| compound | symmetry | case | functional | result |
|---|---|---|---|---|
| Mg2SnGeO4 | Cm | - | r2SCAN | a-axis length 4.377 Å; b-axis length 4.279 Å; unit-cell parameter c 11.02 Å; calculated density 4.893 g/cm^3; mean nearest-neighbour (NN) spacing 2.031 Å; angle between the a and c axes of the conventional cell 90.44 ° |
| Ta2Zn | #69 | [010] axis strained uniaxially by +2% | r2SCAN | a-axis length 3.511 Å; b-axis length 4.401 Å; unit-cell parameter c 13.18 Å; calculated density 13.94 g/cm^3; mean nearest-neighbour (NN) spacing 2.783 Å; shortest center-to-vertex distance in the Ta coordination polyhedron 2.783 Å |